Computed values

tetragonal WP (tungsten monophosphide) (space group I4_1md) by HSE06 -> density of states N(E) averaged over approximately EF ± 0.2 eV 0.422 states/eV per atom, Fermi velocity averaged over the Fermi surface 5.631 10⁵ m/s
Ta3Ni (space group Pm-3n) by EAM (force field) -> B0 139 GPa